Ca₂MnO₆Ti [P4/mmm]
functional: LDA
remark: not the ground state
magnetic moment: 0.30 μB per atom

CuGaF4 [R-3m]
functional: PBE
magnetic moment: 0.01 μB per atom

Fe3Co2Pt [P2/m], +1.5% biaxial strain in the (001) plane, other dimensions held
functional: PBE
magnetic moment: 2.00 μB per atom

Co₂Fe₅Ni₃ [P2/m]
functional: PBEsol
magnetic moment: 1.74 μB per atom

MnTe₂Zn [R3m]
functional: PBEsol
remark: not the ground state
magnetic moment: 1.24 μB per atom

Fe₂LiNi₃O₈ [R3m]
functional: PBE+U
magnetic moment: 0.21 μB per atom

Se₃TeV₂, freestanding sheet, biaxially strained in plane by +2.4%
functional: PBE
magnetic moment: 0.33 μB per atom

O₄TiV [Pmmm], (001)-plane biaxial strain: -0.5%
functional: PBE
magnetic moment: 0.17 μB per atom

BaSrMn2O6 [P63/mmc], +3% biaxial strain in the (0001) plane, other dimensions held
functional: PBEsol
remark: not the ground state
magnetic moment: 0.60 μB per atom

ClHOTi [Pmm2], biaxially strained by +1.6% in the (001) plane, cell otherwise fixed
functional: PBE
magnetic moment: 0.32 μB per atom

ClMn₂P [R3̄m], at 1.5 GPa
functional: PBE
magnetic moment: 0.00 μB per atom

cubic double perovskite Ba₂CaO₆Os, at 12 GPa
functional: LDA
magnetic moment: 0.05 μB per atom